Calculations on an O atom (bonded to 1 In and 2 Ga; 3.35 Å from the defect) at an O vacancy holding two H (charge +2; as one H on metal and a hydroxyl; the missing O was bonded to 2 Ga and 2 Zn; nearest metals Ga at 1.8 Å, Ga at 1.9 Å, Zn at 2.6 Å, Zn at 3.4 Å and Zn at 3.6 Å) in low-density a-InGaZnO₄ (ρ = 5.24 g/cm³) with HSE06 on r²SCAN geometries (remark: such values missed their lab check; a learned potential made the glass; includes a lasting rearrangement of the glass) yield a C_Q (e²qQ/h) of ¹⁷O of 6.03 MHz.
With r²SCAN with HSE06 band edges, we obtain for the point defect Cr_Si in alpha-quartz SiO₂ (remark: less sure for a partly filled d or f shell; a charge may not be stable; an unsure finite-size correction; the host's gap may be too narrow; this method missed its lab check) a (-1/-2) CTL above the VBM of 7.53 eV and a (-1/-2) CTL below the CBM of 0.26 eV.